1. a-InGaZnO₄ model prepared by cooling at 270 K/ps, Zn atom (bonded to 4 O; 3.28 Å from the defect) at an O vacancy (charge 0; the missing O was bonded to 2 In and 2 Zn; nearest metals In at 1.4 Å, Zn at 2.0 Å, Zn at 2.0 Å, Zn at 3.3 Å and Ga at 3.3 Å): HSE06 on r2SCAN geometries (remark: such values missed their lab check; a learned potential made the glass; the structure isn't a minimum in HSE06; includes a lasting rearrangement of the glass) quadrupole coupling C_Q of ⁶⁷Zn -15.3 MHz